A vanadium dopant on a Sn site in LiNbO3-type magnesium metastannate was studied in r²SCAN with HSE06 band edges, where its PL FWHM (300 K, hole capture, initial charge 0) equals 0.66 eV. A (100) slab of Pb9O4Br10 [No. 85] (Pb termination above Br, from the bulk band edges) was studied in r²SCAN+rVV10, where its electron affinity equals 3.36 eV. A small electron polaron in K4Nb8SiO18(PO4)4 [No. 115] was studied in r²SCAN (remark: By its imaginary polar vibration the perfect crystal would distort at 0 K, and these numbers are for the undistorted form), where its self-trapping energy equals 0.18 eV, its trap level below the conduction band edge equals 0.95 eV and its lattice distortion energy equals 0.77 eV. A (100) slab of gallium(III) arsenide (a half layer of Ga termination above As, from the bulk band edges) was studied in HSE, where its electron affinity equals 3.60 eV. Measurements on the (100) surface of GaAs (F-43m) find an electron affinity of 4 eV (single crystal, (100) face, photoemission yield spectroscopy). Within r²SCAN with HSE06 band edges, the Pt vacancy (VPt) in Sr3ZnPtO6 [No. 167] (remark: further charges may be stable) is found to have a zero-phonon line (ZPL) for electron capture at q = -3 of 2.69 eV, an E_rel (e⁻ capture at q = -3) of 0.89 eV, a mean phonon energy ħω for electron capture at q = -3 of 68 meV, a lower bound on the HR factor for electron capture at charge -3 of 13.1, a classical barrier for electron capture by multiphonon emission at a center of charge -3 of 0.91 eV and an Eem (radiative e⁻ capture, initial charge -3) of 1.80 eV. Within r²SCAN+rVV10, CeTe3 [Cmcm] is found to have a density of states D(EF) of the free-standing layer of 0.43 per eV per atom, a single-layer work function Φ of 5.04 eV, a monolayer total magnetic moment of 0.86 μB per formula unit, a layer thickness between outermost atomic planes of 9.28 Å and a bulk interlayer spacing of 13.00 Å. Within r²SCAN, a (110) slab of purple plague (AuAl2) [No. 225] (AuAl2 termination above AuAl2) is found to have a surface energy per unit area of 1.34 J/m². Within r²SCAN+rVV10, a (111) slab of rock-salt lead(II) telluride [No. 225] (a half layer of Te termination above Pb, from the bulk band edges) is found to have an electron affinity of 4.18 eV. When PbTe (Fm-3m) is measured, the electron affinity is 4.6 eV.